Computed values

Calculations on Cr on Ge's site in diamond-cubic Ge [Fd-3m] (with the pure elements as reservoirs) with rev-vdW-DF2 with HSE06 band edges (remark: an unsure finite-size correction; not checked against measurements) yield an E_form (E_F at midgap) of 1.98 eV and an equilibrium charge state for a mid-gap Fermi level of 0.00 e.
Calculations on a ruthenium interstitial defect (Ru_i) in zinc-blende InSb (μ_i = μ_i(pure element) for every species) with r2SCAN+rVV10 with HSE06 band edges (remark: an unsure finite-size correction; a lower state may be missing; the guest may have taken a host atom's site; not checked against measurements) yield an E_form (E_F at midgap) of 2.45 eV and an equilibrium charge state for a mid-gap Fermi level of 1 e.
With r2SCAN with HSE06 band edges, we obtain for gallium incorporated on the titanium sublattice (GaTi) in anatase (TiO2) (μ_i = μ_i(pure element) for every species) (remark: not checked against measurements) an E_form (E_F at midgap) of 5.30 eV and an equilibrium charge state for a mid-gap Fermi level of -1 e.
With HSE06, we obtain for chlorine incorporated on the nitrogen sublattice (ClN) in BN [F-43m, No. 216] (μ_i = μ_i(pure element) for every species) (remark: not checked against measurements) an E_form (E_F at midgap) of 9.24 eV, an equilibrium charge state for a mid-gap Fermi level of 2 e, a formation energy at the VBM for charge state +2 of 3.45 eV, a formation energy at the VBM for charge state +1 of 7.96 eV, a formation energy at the VBM for charge state 0 of 13.02 eV and a formation energy at the VBM for charge state -1 of 18.54 eV.
With HSE06, we obtain for lithium incorporated on the indium sublattice (LiIn) in zinc-blende InP [F-43m, No. 216] (μ_i = μ_i(pure element) for every species) (remark: not checked against measurements) an E_form (E_F at midgap) of 1.27 eV, an equilibrium charge state for a mid-gap Fermi level of -2 e, a formation energy at the VBM for charge state -1 of 2.33 eV and a formation energy at the VBM for charge state -2 of 2.69 eV.
Calculations on an aluminum interstitial defect (Al_i) in 3R-MoS2 [R3m, No. 160] (μ_i = μ_i(pure element) for every species) with r2SCAN+rVV10 with HSE06 band edges (remark: a lower state may be missing; not checked against measurements) yield an E_form (E_F at midgap) of 1.25 eV and an equilibrium charge state for a mid-gap Fermi level of 1 e.
With rev-vdW-DF2 with HSE06 band edges, we obtain for carbon incorporated on the oxygen sublattice (CO) in β-Ga2O3 (Wyckoff position 4i, 3-fold coordinated by Ga at 1.87 Å on average, Δμ_i = 0 for all elements (elemental references)) (remark: not checked against measurements) an E_form (E_F at midgap) of 6.58 eV and an equilibrium charge state for a mid-gap Fermi level of 0.00 e.
Calculations on F on O's site in Pb2ZrTiO6 [R3m] (on the 9b site with 1 Ti + 1 Zr neighbours at a mean 2.05 Å, with the pure elements as reservoirs) with rev-vdW-DF2 with HSE06 band edges (remark: not converged with the cell's size; not checked against measurements) yield an E_form (E_F at midgap) of -1.15 eV and an equilibrium charge state for a mid-gap Fermi level of 1 e.